Compound & Space group & Theory & Remark & Formation energy per atom [eV per atom] & experiment \\
\hline
La$_{3}$YO$_{6}$ & R$\bar{3}$ & MACE-MPA-0 (machine-learned potential) & - & -3.5 & - \\
Co$_{4}$V$_{3}$TiSi$_{4}$ & Pm & r²SCAN & - & -0.6 & - \\
MoNbS$_{4}$ & P$\bar{3}$m1 & LDA & - & -1.3 & - \\
dibismuth tritelluride (Bi$_{2}$Te$_{3}$) & R$\bar{3}$m & r²SCAN & - & 0.0 & formation enthalpy -77.4 kJ/mol (298 K) \\
Ni$_{8}$Cr & I4/mmm & r²SCAN & - & 0.0 & - \\
Tl2RhCl2Br4 & C2/m & MACE-MPA-0 (machine-learned potential) & - & -0.8 & - \\
PbCaLi$_{2}$Cl$_{6}$ & R3 & PET-OMAD-S (machine-learned potential) & - & -1.8 & - \\
BiY$_{4}$S$_{3}$ & I4/mmm & LDA & - & -1.9 & - \\
PtNiSe$_{2}$ & Pnnm & HSE06 & doubtful: it includes the strain energy of another functional's geometry & -0.2 & - \\
ordered LuTe$_{0.5}$S$_{0.5}$ & R3m & LAK & doubtful: it includes the strain energy of another functional's geometry & -1.5 & - \\
ZrLu$_{3}$As$_{4}$ & Cmmm & GGA-PBEsol & - & -1.4 & - \\
GaFeVC & P6$_{3}$mc & GGA-PBEsol & - & -0.3 & - \\
ordered La$_{4}$ScSbSe$_{0.5}$S$_{1.5}$ & C2/m & GGA-PBEsol & - & -1.1 & - \\
Zr3S5Te & P3m1 & rev-vdW-DF2 & - & -1.6 & - \\
AgCu3S2 & R-3m & optB88-vdW & - & -0.1 & - \\
C$_{7}$H$_{8}$P$_{4}$Te & P2$_{1}$ & rVV10 & - & 0.1 & - \\
chromous sulfide (CrS) & P6$_{3}$/mmc & vdW-DF2 & not the ground state & -0.5 & CrS (phase not stated): formation enthalpy -155.7 kJ/mol (298 K) \\
Pt4Cd3Al & I4/mmm & LDA & - & -0.5 & - \\
Ti4Ru3Cu & C2/m & GGA-PBEsol & - & -0.6 & - \\
LaKSiSe$_{2}$S$_{2}$ & P2$_{1}$ & GGA-PBEsol & - & -1.4 & - \\
MgZr3N4 & I4/mmm & WC & doubtful: it includes the strain energy of another functional's geometry & -1.8 & - \\
ZnPt$_{2}$Ca$_{2}$ & Immm & GGA-PBEsol & - & -0.8 & - \\
MnCu$_{2}$SiSSe$_{3}$ & Cm & GGA-PBEsol & - & -0.3 & - \\
CuRuW$_{2}$Nb$_{4}$ & R$\bar{3}$m & SevenNet-0 (machine-learned potential) & - & 0.0 & - \\
GeSi$_{2}$C$_{3}$ & P3m1 & LDA & doubtful: it includes the strain energy of another functional's geometry & 0.5 & - \\
La$_{4}$SbTe$_{3}$ & Cmmm & r2SCAN+SOC & doubtful: it includes the strain energy of another functional's geometry & -1.8 & - \\
LiAu$_{2}$Sb & P4/mmm & PET-MAD-S 1.6 (machine-learned potential) & - & -0.2 & - \\
PtSnS$_{4}$ & P$\bar{4}$m2 & GGA-PBEsol & - & -0.5 & - \\
PtHf$_{3}$S$_{8}$ & P$\bar{3}$m1 & LDA & doubtful: it includes the strain energy of another functional's geometry & -1.4 & - \\
MoTa$_{2}$Te$_{6}$ & P$\bar{6}$m2 & r2SCAN+rVV10 & - & -0.3 & - \\
Bi$_{2}$NiSr$_{3}$O$_{9}$ & P$\bar{3}$m1 & GGA-PBEsol & - & -1.7 & - \\
Cd$_{3}$FeLu$_{4}$ & P4/mmm & HSE06 & - & -0.1 & - \\